First-principles data

SiCl on Rh(100) | rev-vdW-DF2 (remark: this method missed its lab check) | reaction energy to form it from the gases SiH4, HCl and H2: -3.57 eV
Si on Hf's site near the interface of HfO2 on Si(001), 3.6 Å into the amorphous HfO2 from interface 1, the upper (001) face of Si against HfO2, at a site bonded to 8 O, Fermi level at the VBM of Si, against Si and hcp Hf | HISS (remark: one site in one model; includes a wider rearrangement of the stack; not converged with the cell's size; a hybrid's energy for a metal is a doubtful reference; not checked against measurements) | defect formation energy E_f for q = 0: 1.38 eV